We ran LDA on N substituting for O (site 6 of 8) in SnO2 (P1) (6.25% N) (remark: doubtful: differences from other cells or methods may come from unequal k-meshes, smearings or other settings) and found that its highest spin magnetic moment among all atomic sites is 0.985 μB.